First-principles data

B on Zr's site in amorphous ZrB2, mean over sites
functional: RPBE on r2SCAN geometries
remark: not checked against measurements; a learned potential made the glass; some hops differ from the host atom's; some hops don't start from their lowest state; sites were chosen for an easy hop of the host's atom
E_bind to an adjacent Zr vacancy (> 0 for attraction): -0.12 eV
vacancy-hop activation energy relative to Zr self-diffusion (migration barrier difference minus binding energy): -0.41 eV

Hf_Zr in a-Ni50Zr50, mean over sites
functional: PBEsol on r2SCAN geometries
remark: not checked against measurements; a learned potential made the glass; only 2 sites gave a value; sites were chosen for an easy hop of the host's atom
E_bind to an adjacent Zr vacancy (> 0 for attraction): -0.04 eV
hopping barrier to a neighbouring vacant Zr site: 0.23 eV